First-principles data

| Compound | Case | Functional | Remark | Effective Hubbard correlation energy U of the defect at charge +1 [eV] | Effective Hubbard correlation energy U of the defect at charge 0 [eV] | Effective Hubbard correlation energy U of the defect at charge -1 [eV] |
|---|---|---|---|---|---|---|
| C vacancy near the interface of SiO$_{2}$ on the (1-100) face of 4H-SiC | 3.8 Å inside the 4H-SiC as measured from interface 2, site with 4 bonds to Si | HISS | one site in one model; the same calculation in HSE06 missed its lab check | 0.18 | 1.14 | 0.07 |